Computed values

| Compound | Symmetry | System | Functional | C<sub>Q</sub>(⁶⁹Ga) [MHz] | net unpaired spin inside the atomic Voronoi polyhedron [electrons] |
|---|---|---|---|---|---|
| wurtzite gallium(III) nitride | P6<sub>3</sub>mc, #186 | (Be<sub>Ga</sub> + V<sub>Ga</sub>) complex, charge -1, spin 3/2, about C1 symmetry, nucleus: Ga with 4 N at 1.93 to 1.96 Å, 4.75 Å from the atom with the most spin | PBEsol on HSE06 geometries | 11.2 | -0.001 |
| β-Ga2O3 | C2/m | Tc on Ga's site, charge +3, spin 1/2, on the Ga site with 4 O at a mean 1.84 Å, about Cs symmetry, nucleus: Ga with 6 O at 1.91 to 2.20 Å, 3.49 Å from the atom with the most spin, mean of 2 alike | r2SCAN on HSE06 geometries | 21.4 | 0.000 |